Computed values

CoRh [P-6m2, No. 187] (+1% biaxial strain in the (0001) plane) was studied in PET-OMat-S (machine-learned potential), where its minimum optical phonon frequency ω_min at the Γ point (imaginary modes negative) equals 160.6 cm^-1.
Within PET-OMat-S (machine-learned potential), Hf6SnGe7 [C2/m, No. 12] (remark: doubtful: it relaxed to a cell whose proportions differ from the given one's by over 8%) is found to have a minimum optical phonon frequency ω_min at the Γ point (imaginary modes negative) of 18.38 cm^-1.
Within SevenNet-0+D3(BJ) (machine-learned potential), stannite HgCu2GeS4 [I-42m, No. 121] is found to have a minimum optical phonon frequency ω_min at the Γ point (imaginary modes negative) of 40.64 cm^-1.
Within PBE, a 2D sheet of SnTiS4 (-3% biaxial strain in its plane) is found to have a minimum optical phonon frequency ω_min at the Γ point (imaginary modes negative) of -125.9 cm^-1.
Within SevenNet-0 (machine-learned potential), ZnMgSe2 [P-4m2, No. 115] is found to have a minimum optical phonon frequency ω_min at the Γ point (imaginary modes negative) of 77.11 cm^-1.
Within PBE, SnPb2SeTe2 [P-3m1, No. 164] is found to have a minimum optical phonon frequency ω_min at the Γ point (imaginary modes negative) of 12.65 cm^-1.
Cu3Pt2CoFe2 [Pmm2, No. 25] was studied in EAM (force field), where its minimum optical phonon frequency ω_min at the Γ point (imaginary modes negative) equals 92.92 cm^-1.
cubic Na3SbSe4 was studied in r²SCAN, where its minimum optical phonon frequency ω_min at the Γ point (imaginary modes negative) equals 55.28 cm^-1.
pyrite-type AuSb2 was studied in MACE-MPA-0 (machine-learned potential), where its minimum optical phonon frequency ω_min at the Γ point (imaginary modes negative) equals 41.90 cm^-1.
B2AsSb [P3m1] (-2.4% biaxial strain in the (0001) plane) was studied in r²SCAN+rVV10, where its minimum optical phonon frequency ω_min at the Γ point (imaginary modes negative) equals 110.9 cm^-1.
Ge2Si3C3Sn2 [R3m, No. 160] was studied in MACE-MPA-0 (machine-learned potential), where its minimum optical phonon frequency ω_min at the Γ point (imaginary modes negative) equals 44.53 cm^-1.
Within rVV10, PbGeSe3 [P3m1, No. 156] is found to have a minimum optical phonon frequency ω_min at the Γ point (imaginary modes negative) of 29.81 cm^-1.
Within PET-OMat-S (machine-learned potential), InSc3Y2P6 [Cm, No. 8] is found to have a minimum optical phonon frequency ω_min at the Γ point (imaginary modes negative) of 57.90 cm^-1.
Within LDA, YScN2 [P4/mmm, No. 123] is found to have a minimum optical phonon frequency ω_min at the Γ point (imaginary modes negative) of -122.6 cm^-1.
Cu2PdSn [Fm-3m] was studied in PET-OMat-S (machine-learned potential), where its minimum optical phonon frequency ω_min at the Γ point (imaginary modes negative) equals 116.1 cm^-1.
Within MACE-MPA-0 (machine-learned potential), SrAl2NbO6 [R32] is found to have a minimum optical phonon frequency ω_min at the Γ point (imaginary modes negative) of -281.4 cm^-1.
Within revPBE, a 2D sheet of SnTe is found to have a minimum optical phonon frequency ω_min at the Γ point (imaginary modes negative) of 42.74 cm^-1.
Within PBE, PbZnS2 [R-3m] is found to have a minimum optical phonon frequency ω_min at the Γ point (imaginary modes negative) of -52.71 cm^-1.
Within PET-MAD-S 1.6+D3(BJ) (machine-learned potential), AlPS4 [P-42c, No. 112] (+2% biaxial strain in the (001) plane) is found to have a minimum optical phonon frequency ω_min at the Γ point (imaginary modes negative) of 67.11 cm^-1.
Within PET-OMAD-S (machine-learned potential), Mg6S3SeTe2 [P3m1, No. 156] is found to have a minimum optical phonon frequency ω_min at the Γ point (imaginary modes negative) of 22.05 cm^-1.
W4Ti [C2/m, No. 12] was studied in PET-OMat-S (machine-learned potential), where its minimum optical phonon frequency ω_min at the Γ point (imaginary modes negative) equals 122.8 cm^-1.
GeSi3O8 [Cmmm] was studied in RPBE, where its minimum optical phonon frequency ω_min at the Γ point (imaginary modes negative) equals 180.3 cm^-1.
A 2D sheet of ZrSiTe was studied in PBEsol (remark: doubtful: differences from other cells or methods may come from unequal k-meshes, smearings or other settings), where its minimum optical phonon frequency ω_min at the Γ point (imaginary modes negative) equals 65.85 cm^-1.
Within Stillinger-Weber (force field), zinc-blende ZnS [F-43m, No. 216] (+4.5% shear strain between [110] and [001]) is found to have a minimum optical phonon frequency ω_min at the Γ point (imaginary modes negative) of 468.8 cm^-1.
TiZrCa2O6 [I4/m, No. 87] was studied in MACE-MPA-0 (machine-learned potential), where its minimum optical phonon frequency ω_min at the Γ point (imaginary modes negative) equals -147.0 cm^-1.
Within PBE, a 2D sheet of Bi2Te3 (+0.75% biaxial strain in its plane) is found to have a minimum optical phonon frequency ω_min at the Γ point (imaginary modes negative) of 35.28 cm^-1.
Within r²SCAN+rVV10, In3PAs2 [Imm2, No. 44] is found to have a minimum optical phonon frequency ω_min at the Γ point (imaginary modes negative) of 53.92 cm^-1.
TaCo2Ag [Fm-3m] was studied in PBE, where its minimum optical phonon frequency ω_min at the Γ point (imaginary modes negative) equals 153.3 cm^-1.
Within MACE-MPA-0+D3(BJ) (machine-learned potential), Zr2SSe3 [P3m1, No. 156] is found to have a minimum optical phonon frequency ω_min at the Γ point (imaginary modes negative) of 24.33 cm^-1.
Within PET-OMat-S (machine-learned potential), Fe2CoNi [P4/mmm] (on the lattice of Fe2CoPd) is found to have a minimum optical phonon frequency ω_min at the Γ point (imaginary modes negative) of 119.6 cm^-1.
Within PET-OMAD-S (machine-learned potential), a 2D sheet of BiSbI6 is found to have a minimum optical phonon frequency ω_min at the Γ point (imaginary modes negative) of 23.22 cm^-1.
Within PBEsol, Ag3Pt [Pm-3m, No. 221] (+2.25% biaxial strain in the (001) plane) is found to have a minimum optical phonon frequency ω_min at the Γ point (imaginary modes negative) of 100.7 cm^-1.